{"compound": "WOCl4 on the bare p(2×2)-reconstructed Si(100) surface with buckled dimers", "system": "undissociated, 0.85 molecules/nm²", "method": "r2SCAN+rVV10", "remark": "the program warned about an electronic state; not fully relaxed; at best metastable, as a reacted form is lower in r2SCAN+rVV10", "shortest bond from adsorbate Cl to surface Si [Å]": 2.27, "shortest bond from adsorbate O to surface Si [Å]": 1.71, "largest change in W-Cl bond length on adsorption [Å]": 0.200, "largest change in W-O bond length on adsorption [Å]": 0.163}
{"compound": "a Si vacancy near the interface of Si3N4 on Si(001)", "system": "1.1 Å into the Si from interface 2, at a site bonded to 2 N + 2 Si, Fermi level at the VBM of Si, against Si", "method": "HISS", "remark": "one site in one model; includes a wider rearrangement of the stack; not checked against measurements", "formation energy (charge +2) [eV]": 1.34, "formation energy (charge 0) [eV]": 3.16, "formation energy (charge -1) [eV]": 3.85, "formation energy (charge -2) [eV]": 5.06}